Crystal & Space group & Case & Method & Remark & Result \\
\hline
Sc3VO6 & R-3 & Hf substituting for V (site 2 of 2), 1 in 4 & r2SCAN & - & calculated largest spacing between adjacent energy levels near the Fermi level 2.820 eV; calculated occupied-unoccupied gap 0.000 eV \\
rhombohedral Co₄Rh (101̄1) & R3̄m & film 4.4 angstroms in thickness & optB88-vdW & doubtful: it includes the strain energy of another functional's geometry & surface energy γ 2.79 J/m2 \\